Computed values

Within r²SCAN+rVV10//rev-vdW-DF2, the reaction Ru(MeCp)2* → Ru(cyclo[C(CH2)CHCHCHCH])(MeCp)* + H* on Ru(0001) precovered with 1.3 (MeCp) per nm² (simulation cell of 1.59 nm² in the surface plane) (remark: the same calculation in rev-vdW-DF2 missed its lab check on clean surfaces' barriers; any barrier to entering the layer is left out) is found to have a TS energy vs. gas-phase reactant of -0.68 eV. the reaction Al(dmap)(CH3)2* → Al(CH3)2* + dmap* on Al/Ni-terminated NiAl(110) precovered with 2.4 dmap per nm² (1.64 nm² cell, dmap: 1-dimethylamino-2-propoxide) was studied in RPBE//rev-vdW-DF2 (remark: the layer has a lower arrangement that the search missed; the layer rearranges into a higher form than its reference, and a lower one may exist), where its TS energy vs. gas-phase reactant equals 3.21 eV. the reaction Ti(CH3CH(CH3)O)4* → Ti(CH3CH(CH3)O)3(CH3C(CH3)O)* + H* on Si-terminated C54-TiSi2(111) precovered with 7.7 Cl per nm² (simulation cell of 1.82 nm² in the surface plane) was studied in rev-vdW-DF2 (remark: this method missed its lab check on clean surfaces' barriers; the surface itself rearranges; the layer rearranges into a higher form than its reference, and a lower one may exist; may include a further rebuilding of the surface; any barrier to entering the layer is left out), where its TS energy vs. gas-phase reactant equals 0.63 eV. Within optB88-vdW//rev-vdW-DF2, H abstraction from NH3* forming NH2* and H* on Mo(110) functionalized with 1.7 acac per nm² (1.75 nm² cell, acac: acetylacetonate) (remark: the same calculation in rev-vdW-DF2 missed its lab check on clean surfaces' barriers; the search may have missed a lower arrangement of the layer; any barrier to entering the layer is left out) is found to have a TS energy vs. gas-phase reactant of -0.10 eV. Within RPBE//rev-vdW-DF2, the reaction Cu(dmap)2* → Cu(dmap)* + dmap* on Al-terminated θ-CuAl2(001) precovered with 2.7 CH3CH(CH2)CH3 per nm² (1.83 nm² cell, dmap: 1-dimethylamino-2-propoxide) (remark: the surface itself rearranges; the layer rearranges into a higher form than its reference, and a lower one may exist; the search may have missed a lower arrangement of the layer; any barrier to entering the layer is left out; the top lies below the separated reactants or products) is found to have a TS energy vs. gas-phase reactant of 0.00 eV. Within r²SCAN+rVV10//rev-vdW-DF2, the reaction N2H4* → 2 NH2* on Ir(211) precovered with 1.6 (Cp) per nm² (1.82 nm² cell) (remark: the same calculation in rev-vdW-DF2 missed its lab check on clean surfaces' barriers; any barrier to entering the layer is left out) is found to have a TS energy vs. gas-phase reactant of -1.61 eV. the elementary step *HCOOH → *CHOH + *O on Rh(211) in the presence of 1.7 adsorbed MeCp per nm² (simulation cell of 1.78 nm² in the surface plane) was studied in RPBE//rev-vdW-DF2 (remark: the layer has a lower arrangement that the search missed; any barrier to entering the layer is left out), where its TS energy vs. gas-phase reactant equals 0.77 eV. the reaction SiH3N(CH3)2* → N(CH3)2* + SiH3* on Si-terminated NiSi2(111) precovered with 5.2 CH2CHCH2 per nm² (1.15 nm² cell) was studied in optB88-vdW//rev-vdW-DF2 (remark: the same calculation in rev-vdW-DF2 missed its lab check on clean surfaces' barriers; the layer has a lower arrangement that the search missed; the barrier may be too high, as the path starts above the reactants' lowest state; the surface itself rearranges; the search may have missed a lower arrangement of the layer; the path may rise further; only an estimate, as no saddle converged), where its TS energy vs. gas-phase reactant equals 1.88 eV. the reaction Co(CO)3(NO)* → Co(CO)2(NO)* + CO* on the Co/Si termination of CoSi(100) precovered by CH3 at 5.1 per nm² (simulation cell of 1.17 nm² in the surface plane) was studied in optB88-vdW//rev-vdW-DF2 (remark: the same calculation in rev-vdW-DF2 missed its lab check on clean surfaces' barriers; the barrier may be too high, as the path starts above the reactants' lowest state; the layer rearranges into a higher form than its reference, and a lower one may exist; any barrier to entering the layer is left out), where its TS energy vs. gas-phase reactant equals -1.36 eV. Within rev-vdW-DF2, the dissociation of adsorbed Al(C2H5)3 into adsorbed Al(C2H5)2 and C2H5 on mixed Al/Co-terminated CoAl(110) precovered with 14.3 aluminum atoms per nm² (simulation cell of 0.91 nm² in the surface plane) (remark: this method missed its lab check on clean surfaces' barriers; the saddle has no imaginary mode on a rigid slab) is found to have a TS energy vs. gas-phase reactant of -1.65 eV. SiH2I2* dissociation to SiH2I* + I* over Si-precovered, Si-terminated NbSi2(10-12) (13.7 adatoms/nm²) (simulation cell of 1.53 nm² in the surface plane) was studied in RPBE//rev-vdW-DF2 (remark: the layer has a lower arrangement that the search missed), where its TS energy vs. gas-phase reactant equals 0.72 eV. the reaction Rh(acac)3* → Rh(CH3C(O)CC(CH3)O)(acac)2* + H* on Al/Rh-terminated RhAl(110) (acac: acetylacetonate) was studied in RPBE//rev-vdW-DF2 (remark: the barrier may be far too high, as the path may not begin at the reactant's lowest pose), where its TS energy vs. gas-phase reactant equals 3.23 eV. Cp abstraction from adsorbed AlCpCl2, giving adsorbed AlCl2 and adsorbed Cp, on Al/Ru-terminated RuAl(110) was studied in rev-vdW-DF2 (remark: this method missed its lab check), where its TS energy vs. gas-phase reactant equals -3.00 eV.